crystal  system  method  highest occupied level of the slab (after the step, with any gaseous product gone, relative to vacuum) [eV]  lowest unoccupied level of the slab (after the step, with any gaseous product gone, relative to vacuum) [eV]  change in the cell's outward dipole (after the step, with any gaseous product gone, from the surface before the step) [e Å]
α-cristobalite SiO2(101) with 4.9 single silanols per nm²  reaction O-GeF3* + H2O → O-GeF2(OH)* + HF (co-reactant's ligand exchange; following O-H* + GeF4 → O-GeF3* + HF; the grafted Ge is bonded to one O of the surface), 1.63 nm² cell  r2SCAN+rVV10  -8.26  -2.18  -0.05